α-cristobalite SiO2(101) with 4.9 single silanols per nm², C atom (in C4H11NSi; bonded to 3 H and Si; one of 2 alike) of the adsorbed product of the step O-SiMe2(NMe2)* + H → O-SiMe2(NMeCH2)* + H2 (earlier: SiMe2(NMe2)2 binds at O-H and loses NMe2 as HNMe2), coverage 0.61 per nm²; r²SCAN ΔSCF on r²SCAN+rVV10 geometries (remark: not checked against measurements; the product may have lower forms); C 1s binding energy shift relative to C bonded to 3 H and one Si in gas-phase SiMe2(NMe2)2 0.37 eV; initial-state contribution to the C 1s core-level shift relative to C bonded to 3 H and Si in gas-phase SiMe2(NMe2)2 0.78 eV; final-state screening contribution to the C 1s core-level shift vs C bound to 3 H and one Si in gaseous bis(dimethylamino)dimethylsilane -0.41 eV
SiO₂ on 4H-SiC(0001) and (000-1) (model 3), C atom (bonded to 3 Si at 1.88 Å; 0.0 Å from the defect's centre; 0.4 Å into the amorphous SiO2 from the interface at the Si face (0001) of 4H-SiC) at a C dangling bond (backed by three Si, a C adatom on the hollow site) (charge -1; 0.4 Å into the amorphous SiO2 from the interface at the Si face (0001) of 4H-SiC) in a stack; HSE06 ΔSCF (remark: atoms' shifts narrowly missed their lab check; one small model of the interface; includes this model's interface dipole); C 1s core-level shift relative to the mean binding energy inside defect-free 4H-SiC -2.01 eV
Al₂O₃ (amorphous, 7.2 surface OH per nm²), C atom (bonded to 3 H and Si) of intact adsorbed SiMeCl3, coverage = 0.90/nm2; r²SCAN ΔSCF on r²SCAN+rVV10 geometries (remark: not checked against measurements; one small patch, and a learned potential made the glass; the surface is metastable, as it has a lower form; at best metastable, as a reacted form is lower; a bond of the surface opens); core-level C 1s binding-energy shift (relative to C bonded to 3 H and Si in gaseous SiMeCl3) -1.78 eV; initial-state part of the C 1s shift (relative to C bonded to 3 H and Si in gaseous SiMeCl3) -0.92 eV; final-state (screening) part of the C 1s shift (relative to C bonded to 3 H and Si in gaseous SiMeCl3) -0.86 eV
Si0.5Ge0.5(100)-(2×1), with one H on each dimer atom, C atom (in CF2; bonded to 2 F, and to Si and Ge of the surface) of reacted CF2 (inserted into a surface Ge-Si bond), coverage 0.82 per nm²; HSE06 ΔSCF on r²SCAN+rVV10 geometries (remark: not checked against measurements; one random arrangement of the alloy; other products may be lower); C 1s core-level shift with respect to C bound to 2 F atoms in gaseous CF₂ -6.33 eV
Ir(111)-(2×2) with 0.25 ML of O in fcc sites, C atom (bonded to H, 2 C and Ir; one of 7 alike) of intact adsorbed (1,3-cyclohexadiene)(methylcyclopentadienyl)iridium, coverage = 0.98/nm2; r²SCAN ΔSCF on r²SCAN+rVV10 geometries (remark: not checked against measurements); core-level C 1s binding-energy shift (relative to C bonded to H, 2 C and Ir in gaseous Ir(MeCp)(chd), 1.42, 1.43 and 2.27 Å from its heavy neighbours, after adding the adsorbate-free surface's work function) 0.34 eV; initial-state part of the C 1s shift (relative to C bonded to H, 2 C and Ir in gaseous Ir(MeCp)(chd), 1.42, 1.43 and 2.27 Å from its heavy neighbours, after adding the adsorbate-free surface's work function) 2.11 eV; final-state (screening) part of the C 1s shift (relative to C bonded to H, 2 C and Ir in gaseous Ir(MeCp)(chd), 1.42, 1.43 and 2.27 Å from its heavy neighbours, after adding the adsorbate-free surface's work function) -1.77 eV
HfO₂(1̄11) (monoclinic, hydroxylated, 2.3 terminal OH nm⁻² + 2.3 bridging OH nm⁻²), C atom (bonded to H and 3 F) of intact adsorbed CHF3, coverage = 0.76/nm2; PBEsol ΔSCF on r²SCAN+rVV10 geometries (remark: not checked against measurements; less sure, as electrons probably drifted into a level that the hole pulls down); C 1s binding energy shift vs. gaseous CHF₃ (reference C bonded to H and 3 F) -1.49 eV
clean CoSi₂(111) with the surface stacking sequence Si/Co/Si, C atom (in C2H6N; bonded to 3 H and N; one of 2 alike) of reacted Sn(NMe2)4 (split into C6H18N3Sn (on Co and Si) and C2H6N (on Si)), coverage = 0.91/nm2; r²SCAN ΔSCF on r²SCAN+rVV10 geometries (remark: not checked against measurements; other products may be lower); C 1s core-level shift (CLS) from C bonded to 3 H and one N in the isolated Sn(NMe2)4 molecule, aligned to the vacuum level by adding the adsorbate-free slab's work function -0.37 eV; C 1s initial-state CLS (vs. C bonded to 3 H and N in gas-phase TDMASn, adsorbate-free surface work function added) 1.61 eV; final-state (screening) part of the C 1s shift (relative to C bonded to 3 H and N in gaseous Sn(NMe2)4, after adding the adsorbate-free surface's work function) -1.98 eV
clean (100) surface of TiN, C atom (bonded to 3 H and C) of intact adsorbed BuNH2, coverage = 0.86/nm2; r²SCAN ΔSCF on r²SCAN+rVV10 geometries (remark: not checked against measurements; the hole is probably overscreened in this small cell); core-level C 1s binding-energy shift (relative to C bonded to 3 H and C in gaseous BuNH2, after adding the adsorbate-free surface's work function) -1.51 eV; final-state (screening) part of the C 1s shift (relative to C bonded to 3 H and C in gaseous BuNH2, after adding the adsorbate-free surface's work function) -2.11 eV